First-principles data

Task: estimate the r2SCAN result for CaFe2O4-type BaEr2O4 (remark: 4f levels left out).
Answer: theoretical minimum direct band gap 3.82 eV

Q: What does r2SCAN give for NaAuF6 (R-3)?
A: The clamped-ion permittivity ε∞ computed with the r2SCAN functional is 2.38.

Task: estimate the DFT code (PBEsol) result for Al2O3: α-Al2O3 with 1 F and 2 O added, in charge state −1, structure 22eda2.
Answer: total energy change from the initial state -0.16 eV

Q: What does r²SCAN+rVV10 give for CaLuPt (Cmcm)?
A: The net magnetization is 0.0 μ_B/atom.

Q: What does r2SCAN give for Li2Cu3Ge (R-3m)?
A: The mass density is 5.57 g cm⁻³, the E_hull (compound itself excluded from the hull) is 48 meV per atom, the atomisation energy per atom is 3.29 eV/atom and the electronic DOS g(EF) is 0.35 per eV per atom.

Task: estimate the VASP (PBEsol with hybrid band edges) result for Si_(1−x)Ge_x (x = 8%) co-doped with 10^20.16 cm⁻³ Ga and 10^20.1 cm⁻³ Sn and grown at 900 °C.
Answer: log10 of the free hole concentration p in cm⁻³ 20.16 and chemical-potential supersaturation 0.272 eV

Task: estimate the VASP (PBE) result for C (4H polytype, thickness 6 µm, dopant density 5E+16 cm-3).
Answer: breakdown voltage (BV) 653 V, electron drift velocity vn at electrical breakdown 1.33 10⁷ cm/s and impact ionization (II) threshold for holes 6.53 eV

Q: What does r2SCAN give for Sr2MnNbO6 (I4/m)?
A: The net magnetization is 0.0 μ_B/atom.

Task: estimate the r2SCAN result for TbNi2As2 (P4/nmm) (remark: 4f moments left out).
Answer: net magnetization 0.0 μ_B/atom

Q: What does the learned potential PET-MAD (on structures that it relaxed and DFT didn't) give for Mg2ScSbO6 (R3) (ion: Cu, by: interstitial)?
A: The 3D migration barrier of interstitial Cu (machine-learning potential) is 1.94 eV.

Q: What does r²SCAN+rVV10 give for the (001) surface of ZrAsS (P4/nmm)?
A: The surface formation energy is 0.8 J/m2.

Task: estimate the r2SCAN result for BaY2PtO5(101) surface (P4/mbm).
Answer: surface formation energy 1.3 J/m2